DFT results

formula  symmetry  case  method  remark  result  experimental value
wurtzite aluminum monophosphide  P63mc  (11-20) slab, t_film = 11.6 Å  HSE06@PBE  -  calculated Eg 2.6 eV  bulk AlP (cubic, F-43m): band gap 2.42 eV
graphite (carbon)  P63/mmc  neutral vacancy (VC) (site 2 of 2), 36-atom host supercell, chemical potentials taken from the elemental phases  RPBE  doubtful: it includes the strain energy of another functional's geometry  defect formation enthalpy ΔHf 7.7 eV  -